We ran r2SCAN+rVV10 with HSE06 band edges on the cubic V$_{3}$Sn(110)/cubic BaZrO$_{3}$(110) contact (remark: this method failed a lab check: a barrier's change between two metals on one substrate) and found that its Schottky barrier height for electrons is 0.428 eV and its Schottky barrier height for holes is 4.25 eV.
When the cubic PtAl(110)/B3 AlSb(110) contact is calculated with r2SCAN+rVV10 with HSE06 band edges (remark: this method failed a lab check: a barrier's change between two metals on one substrate), the Schottky barrier height for electrons is 0.915 eV and the Schottky barrier height for holes is 0.639 eV.
We ran r2SCAN with HSE06 band edges on a film of PdCoO$_{2}$ on InAs(110) (remark: this method failed a lab check: a barrier's change between two contacts on one III–V crystal; this method failed a lab check: a barrier's change between two nitrides or other such compounds on Si or Ge) and found that its Schottky barrier height for electrons is -0.225 eV and its Schottky barrier height for holes is 0.474 eV.
We ran r2SCAN+rVV10 with HSE06 band edges on the hexagonal YCu$_{5}$(10-10)/tetragonal SnO$_{2}$(100) contact (remark: this method failed a lab check: a barrier's change between two metals on one substrate) and found that its Schottky barrier height for electrons is -0.297 eV and its Schottky barrier height for holes is 3.15 eV.
When Pm-3m VTc(111) on Fm-3m CdF2(111) is calculated with r2SCAN+rVV10 with HSE06 band edges (remark: this method failed a lab check: a barrier's change between two metals on one substrate), the Schottky barrier height for electrons is 0.0358 eV and the Schottky barrier height for holes is 5.19 eV.
We ran r2SCAN+rVV10 with HSE06 band edges on Sr$_{2}$TiO$_{4}$(001) with a Ni(001) overlayer and found that its Schottky barrier height for electrons is 0.845 eV.
When the cubic LaPt$_{2}$(110)/rhombohedral KHoS$_{2}$(10-14) contact is calculated with r2SCAN+rVV10 with HSE06 band edges (remark: this method failed a lab check: a barrier's change between two metals on one substrate; 4f levels left out), the Schottky barrier height for electrons is 0.792 eV and the Schottky barrier height for holes is 2.39 eV.
When P63/mmc Ti(0001) on Fd-3m La2Hf2O7(110) is calculated with r2SCAN+rVV10 with HSE06 band edges (remark: this method failed a lab check: a barrier's change between two metals on one substrate), the Schottky barrier height for electrons is 1.60 eV and the Schottky barrier height for holes is 4.30 eV.
When the 3C-Ag(100)/4H SiC(10-10) contact is calculated with r2SCAN+rVV10 with HSE06 band edges (remark: this method failed a lab check: a barrier's change between two metals on one substrate), the Schottky barrier height for electrons is 1.91 eV and the Schottky barrier height for holes is 1.23 eV.
We ran r2SCAN+rVV10 with HSE06 band edges on Zr-terminated SrZrO$_{3}$(010) with a Ta(110) overlayer and found that its Schottky barrier height for electrons is 1.53 eV.
When the cubic ZrRu(110)/cubic SrTiO$_{3}$(110) contact is calculated with r2SCAN+rVV10 with HSE06 band edges (remark: this method failed a lab check: a barrier's change between two metals on one substrate), the Schottky barrier height for electrons is 0.101 eV and the Schottky barrier height for holes is 3.23 eV.
We ran r2SCAN+rVV10 with HSE06 band edges on Fm-3m Al(111) on F-43m BAs(110) (remark: this method failed a lab check: a barrier's change between two metals on one substrate) and found that its Schottky barrier height for electrons is 1.32 eV and its Schottky barrier height for holes is 0.433 eV.
We ran r2SCAN+rVV10 with HSE06 band edges on monolayer MoSSe (S side down) on RuO2(110) (remark: this method failed a lab check: a barrier's change between two contacts, against spectra) and found that its Schottky barrier height for electrons is 1.01 eV and its Schottky barrier height for holes is 0.938 eV.
We ran r2SCAN+rVV10 with HSE06 band edges on BeO(11−20) with a Ta(110) overlayer and found that its Schottky barrier height for electrons is 4.63 eV.
We ran r2SCAN+rVV10 with HSE06 band edges on the 3C-Ag(100)/cubic SrO(100) contact (remark: this method failed a lab check: a barrier's change between two metals on one substrate) and found that its Schottky barrier height for electrons is 2.41 eV and its Schottky barrier height for holes is 2.37 eV.
We ran r2SCAN+rVV10 with HSE06 band edges on the bct In(001)/cubic NaBr(100) contact (remark: this method failed a lab check: a barrier's change between two metals on one substrate) and found that its Schottky barrier height for electrons is 2.20 eV and its Schottky barrier height for holes is 3.14 eV.